Calculated properties

When NaLiV2Se4 (C2/m) is calculated with DFT-HSE06, the calculated band gap is 0.77 eV.